Simulation summary

Calculations on a Ga atom (bonded to 4 O; 3.20 Å from the defect) at an O vacancy with one H 2.8 Å away (charge -1; as H on metal; the missing O was bonded to 2 Ga and 1 Zn; the metals nearest to the vacant site are Ga at 1.5 Å, Zn at 1.9 Å, Ga at 2.1 Å, Zn at 3.3 Å and Ga at 3.4 Å) in amorphous Ga-Zn oxide (Ga:Zn = 1:1) with HSE06 on r²SCAN geometries (remark: such values missed their lab check; a learned potential made the glass; metals trap two of the electrons) yield a ⁷¹Ga quadrupolar coupling constant C_Q of -19.2 MHz.

With r²SCAN with semicore states, we obtain for a Ga atom (bonded to 5 O at 1.83 to 2.32 Å) in amorphous In-Ga oxide (In:Ga = 1:2) (defect-free, quenched sample 6) (remark: such values missed their lab check; a learned potential made the glass) a ⁷¹Ga quadrupolar coupling constant C_Q of 28.4 MHz.

Calculations on a Ga atom (neighbours O at 1.80, 1.82, 1.82 and 1.88 Å; nearest metal Ga at 2.89 Å; 2.51 Å from the defect) at interstitial H (charge +1; as a hydroxyl; nearest metals Ga at 2.5 Å, Ga at 2.5 Å, Ga at 2.8 Å, Ga at 2.9 Å and Ga at 3.2 Å) in Ga₂O₃ with an amorphous structure with DFT (r2SCAN) (remark: such values missed their lab check; a learned potential made the glass; includes a lasting rearrangement of the glass) yield a ⁷¹Ga quadrupolar coupling constant C_Q of 20.6 MHz and an electric field gradient asymmetry parameter of 0.56.

With LAK on r²SCAN geometries, we obtain for a Ga atom (bonded to 4 O at 1.82 to 1.97 Å) in a-InGaZnO (In:Ga:Zn = 2:3:1) (defect-free, quenched sample 6) (remark: such values missed their lab check; a learned potential made the glass) a ⁷¹Ga quadrupolar coupling constant C_Q of 26.5 MHz.

Calculations on a Ga atom (bonded to 5 O; to 6 O without the defect; 3.25 Å from the defect) at an O vacancy holding one H (charge -1; as H on metal; the missing O was bonded to 1 In, 2 Ga and 1 Zn; nearest metals Zn at 2.1 Å, In at 2.2 Å, Ga at 2.2 Å, Ga at 2.8 Å and Zn at 3.1 Å) in amorphous In-Ga-Zn oxide (In:Ga:Zn = 1:4:1) with DFT (r2SCAN) (remark: such values missed their lab check; a learned potential made the glass; it may ionize in a larger cell; metals trap two of the electrons, and in HSE06 such forms are almost never as stable as charge +1) yield a ⁷¹Ga quadrupolar coupling constant C_Q of 17.4 MHz and an electric field gradient asymmetry parameter of 0.68.

With HSE06 on r²SCAN geometries, we obtain for a Ga atom (neighbours O at 1.87, 1.91, 1.94 and 1.96 Å; H at 1.82 Å; nearest metal Zn at 3.11 Å; 1.82 Å from the defect) at interstitial H (charge -1; as H on metal; nearest metals Ga at 1.8 Å, In at 2.1 Å, Ga at 2.5 Å, Zn at 2.6 Å and Ga at 2.6 Å) in a-InGaZnO (In:Ga:Zn = 1:3:2) (remark: such values missed their lab check; a learned potential made the glass; usually not the lowest form at this charge) a ⁷¹Ga quadrupolar coupling constant C_Q of 16.9 MHz and an electric field gradient asymmetry parameter of 0.44.

With HSE06 on r²SCAN geometries, we obtain for a Ga atom (bonded to 5 O; 3.33 Å from the defect) at an O vacancy (charge 0; the missing O was bonded to 3 In and 1 Zn; nearest metals Zn at 1.9 Å, In at 1.9 Å, In at 2.1 Å, In at 2.3 Å and Ga at 3.3 Å) in a-InGaZnO (In:Ga:Zn = 2:1:3) (remark: such values missed their lab check; a learned potential made the glass) a ⁷¹Ga quadrupolar coupling constant C_Q of 11.9 MHz.

With r²SCAN with semicore states, we obtain for a Ga atom (bonded to 4 O at 1.81 to 1.88 Å) (the highest in coupling of 3 such) in a-InGaZnO (In:Ga:Zn = 1:2:1) (defect-free, quenched sample 6) (remark: such values missed their lab check; a learned potential made the glass) a ⁷¹Ga quadrupolar coupling constant C_Q of 22.7 MHz.

Calculations on a Ga atom (bonded to 5 O; 3.92 Å from the defect) at an O vacancy (charge 0; the missing O was bonded to 1 In and 2 Ga; nearest metals Ga at 1.4 Å, In at 1.7 Å, Ga at 2.6 Å, Ga at 3.5 Å and Ga at 3.5 Å) in amorphous In-Ga oxide (In:Ga = 1:5) with HSE06 on r²SCAN geometries (remark: such values missed their lab check; a learned potential made the glass; includes a lasting rearrangement of the glass) yield a ⁷¹Ga quadrupolar coupling constant C_Q of 17.0 MHz.

With LAK on r²SCAN geometries, we obtain for a Ga atom (bonded to 5 O at 1.83 to 2.10 Å) in gallium zinc oxide (amorphous, 5 Ga per 1 Zn) (defect-free, quenched sample 8) (remark: such values missed their lab check; a learned potential made the glass; the sign means little, as η is near 1) a ⁷¹Ga quadrupolar coupling constant C_Q of 24.2 MHz.

Calculations on a Ga atom (bonded to 4 O; 3.80 Å from the defect) at an O vacancy (charge +2; the missing O was bonded to 2 Ga and 1 Zn; nearest metals Ga at 2.3 Å, Ga at 2.5 Å, Ga at 2.6 Å, Zn at 3.1 Å and Ga at 3.4 Å) in gallium zinc oxide (amorphous, 2 Ga per 1 Zn) with LAK on r²SCAN geometries (remark: such values missed their lab check; a learned potential made the glass) yield a ⁷¹Ga quadrupolar coupling constant C_Q of -15.9 MHz.

With DFT (r2SCAN), we obtain for a Ga atom (bonded to 4 O; 3.67 Å from the defect) at an O vacancy holding one H (charge -1; as H on metal; the missing O was bonded to 1 In, 1 Ga and 1 Zn; nearest metals In at 1.9 Å, Ga at 2.0 Å, Zn at 2.4 Å, In at 2.5 Å and Ga at 3.0 Å) in amorphous In-Ga-Zn oxide (In:Ga:Zn = 3:2:1) (remark: such values missed their lab check; a learned potential made the glass; it may ionize in a larger cell; metals trap two of the electrons, and in HSE06 such forms are almost never as stable as charge +1; includes a lasting rearrangement of the glass) a ⁷¹Ga quadrupolar coupling constant C_Q of -15.7 MHz and an electric field gradient asymmetry parameter of 0.37.

With r²SCAN with semicore states, we obtain for a Ga atom (bonded to 5 O at 1.85 to 2.03 Å) (the higher in coupling of 2 such) in InGaZnO₄ quenched into the amorphous state at 3 K ps⁻¹ (defect-free, quenched sample 6) (remark: such values missed their lab check; a learned potential made the glass; the sign means little, as η is near 1) a ⁷¹Ga quadrupolar coupling constant C_Q of -17.3 MHz.

With r²SCAN with semicore states, we obtain for a Ga atom (bonded to 4 O at 1.82 to 1.89 Å) in gallium zinc oxide (amorphous, 1 Ga per 2 Zn) (defect-free, quenched sample 6) (remark: such values missed their lab check; a learned potential made the glass) a ⁷¹Ga quadrupolar coupling constant C_Q of -12.1 MHz.

With LAK on r²SCAN geometries, we obtain for a Ga atom (bonded to 5 O; 3.95 Å from the defect) at interstitial H (charge -1; as H on metal; nearest metals Ga at 1.7 Å, In at 1.9 Å, In at 2.9 Å, In at 3.2 Å and Ga at 3.6 Å) in indium gallium oxide (amorphous, 2 In per 1 Ga) (remark: such values missed their lab check; a learned potential made the glass; usually not the lowest form at this charge) a ⁷¹Ga quadrupolar coupling constant C_Q of 10.6 MHz.

Calculations on a Ga atom (bonded to 4 O at 1.85 to 1.87 Å) in indium gallium oxide (amorphous, 1 In per 1 Ga) (defect-free, quenched sample 5) with LAK on r²SCAN geometries (remark: such values missed their lab check; a learned potential made the glass; the sign means little, as η is near 1) yield a ⁷¹Ga quadrupolar coupling constant C_Q of -10.4 MHz.